r²SCAN predicts that an In atom (neighbours O at 2.09, 2.14, 2.15, 2.18 and 2.31 Å; nearest metal Ga at 3.06 Å; 2.05 Å from the defect) at an O vacancy (charge +1; the missing O was bonded to 2 In and 1 Zn; nearest metals In at 2.0 Å, In at 2.1 Å, Zn at 2.1 Å, Ga at 2.9 Å and Zn at 3.4 Å) in a-InGaZnO4 (cooling rate 3 K/ps) (remark: a learned potential made the glass; this form is never the stable one in HSE06) has an atomic s spin population ρs in the PAW sphere of 0.031 electrons, an on-site p spin magnetisation within the PAW radius of 0.022 electrons and a spin-up minus spin-down d occupation in the atom's PAW sphere of 0.008 electrons.
transition-state theory on ωB97M-V//r²SCAN+rVV10 predicts that bis(ethylcyclopentadienyl)ruthenium adsorbed on a full inhibitor layer of bis(dimethylamino)dimethylsilane (bound by SiMe2(NMe2)2 + H* → SiC4H12N* + C2H7N; 2.1 per nm²), less one molecule per cell, on a-SiO2 slab with 4.1 surface OH per nm² (1.45 nm² supercell, gas pressure 10 Pa) (remark: not checked against measurements; one patch of a glass that a learned potential made; the reference layer relaxed to a lower form; the slab has a lower form; with estimated vibrations) has a log₁₀ of the equilibrium fractional surface coverage of the undissociated molecule at 250 °C, reactions excluded of -4.4.